DFT results

Crystal  Case  Method  Remark  Gibbs free energy of the product complex relative to the separated reactants at 25 °C [kJ mol⁻¹]
the aqueous cleavage of the Si-O bond of Si(OPO(OH)2)(OSiH3)2-OSiH3 (a cluster model of SiO2) by HF with H3O⁺  3 further explicit waters, etchant at 1 mol/L, its parts already together, associative path  r2SCAN-D4/SMD//B3LYP-D4  this method missed its lab check  -7.0